Computed values

r²SCAN gives Ti2N2F [I4/mmm] a volume of 11 Å³/atom.
r²SCAN gives VMo4Cr [P4/mmm] an absorption of a small sphere in water (400 to 700 nm) of 9.5 μm²/μm³ and an absorption of a small sphere in water (700 to 1350 nm) of 3.7 μm²/μm³.
r2SCAN+rVV10 predicts that LaMgSnBi [Pmmm] has a colour CIELAB (L*) of 79, a colour CIELAB (a*) of 4, a colour CIELAB (b*) of 3 and a colour CIELAB (C*) of 5.
r²SCAN gives Mg2TaPd9 [P4/mmm] a field gradient Vzz (Mg) of 0.24 ×10²¹ V/m², a field gradient's asymmetry (Mg) of 0.00, a quadrupole coupling size (Mg) of 1.14 MHz and a highest NQR line (Mg) of 0.341 MHz.
r²SCAN gives BaLa2ZnO5 [I4/mcm] a bulk over shear modulus of 1.99, a longitudinal sound speed of 5.41 km/s, a transverse sound speed of 2.97 km/s, a mean sound speed of 3.31 km/s, a Debye temperature of 396 K and a minimum lattice thermal conductivity of 1.0 W/(m K).
r²SCAN gives V6MoCr5 [Cmmm] a states at the Fermi level of 1.04 per eV per atom.
r2SCAN+rVV10 gives C3H4LiN7O [P-1] an elastic constant (C24) of 2.7 GPa, an elastic constant (C25) of 2.1 GPa, an elastic constant (C26) of -10.9 GPa, an elastic constant (C34) of 8.0 GPa, an elastic constant (C35) of 16.4 GPa and an elastic constant (C36) of -7.0 GPa.
r²SCAN gives Y4AsP3 [Cmmm] a unscreened plasma energy of free electrons of 1.64 eV, a lowest plasmon of 10.94 eV, a sunlight absorbed by an opaque piece of 63 %, a daylight through a 10 nm film of 41 %, a width of hyperbolic range of 0.00 eV and a mean interband ε2 from 800 to 2500 nm of 6.1.
r²SCAN gives Ca6FeN5 [P63/mcm] a bulk over shear modulus of 2.16, a longitudinal sound speed of 6.70 km/s, a transverse sound speed of 3.58 km/s, a mean sound speed of 4.00 km/s, a Debye temperature of 464 K and a minimum lattice thermal conductivity of 1.2 W/(m K).
r2SCAN+U gives CaNiP2O7 [P-1] a largest spin moment within a sphere of 1.75 μB.
r²SCAN gives Ti3Zn4 [R-3] a colour CIELAB (L*) of 78, a colour CIELAB (a*) of 1, a colour CIELAB (b*) of 2 and a colour CIELAB (C*) of 2.
r²SCAN predicts that BaTaSbO6 [P-31c] has a volume of 16 Å³/atom.
r²SCAN gives CoPt8 [I4/mmm] (remark: metallic, and in good metals electrons carry most of the heat) an electronic thermal conductivity by Wiedemann Franz at 300 K (PBEsol) of 74 W/(m K), a bulk over shear modulus of 3.00, a longitudinal sound speed of 4.33 km/s, a transverse sound speed of 2.08 km/s, a mean sound speed of 2.34 km/s, a Debye temperature of 283 K and a minimum lattice thermal conductivity of 0.78 W/(m K).
r²SCAN predicts that PtSc4Se2S [P2/m] has a mean Bader charge (Pt) of -2.19 e, a mean Bader charge (Sc) of 1.66 e, a mean Bader charge (Se) of -1.44 e and a mean Bader charge (S) of -1.56 e.
r2SCAN+rVV10 predicts that C6H11N2O4P [C2221] has a field gradient Vzz (P) of 10.2 ×10²¹ V/m², a field gradient's asymmetry (P) of 0.22, a field gradient Vzz (N) of -9.42 ×10²¹ V/m², a field gradient's asymmetry (N) of 0.25, a quadrupole coupling size (N) of 4.66 MHz and a highest NQR line (N) of 3.79 MHz.
r2SCAN+rVV10 gives CsN2F [C2/m] a formation energy of -1.4 eV/atom.